Simulation summary

β-Si3N4(0001) surface with 6.0 NH2 and 6.0 NH groups per nm², etch step (*N)SiF3 + HF(g) + HF(g) → *NH + HF(g) + SiF4(g) (HF breaking the last Si-N back bond, with a second HF as the proton's relay; once the site has reacted with 2 HF; the site also has a dative bond), 1.50 nm² cell by r2SCAN+rVV10 (remark: not checked against measurements; a proton is already shared or passed in the adsorbed state; other bonds change too; the reference surface relaxed to a lower form) -> co-adsorption energy of both molecules before reaction (negative if bound) -1.73 eV
amorphous SiO2 terminated with free OH groups at 1.4 per nm², etch step (*O)SiF3 + HF(g) + H2O(g) → *OH + H2O(g) + SiF4(g) (HF breaking the last Si-O back bond, with H2O as the proton's relay; once the site has reacted with 2 HF), at the Si that starts bonded to F at 1.56, F at 1.57, F at 1.58 and O at 1.59 Å, whose 1.59 Å bond breaks, 1.45 nm² cell by HSE06-D3(BJ)//r2SCAN+rVV10 (remark: not checked against measurements; one patch of a glass that a learned potential made; one site of one small amorphous model; the surface is metastable, as it has a lower form) -> co-adsorption energy of both molecules before reaction (negative if bound) -1.90 eV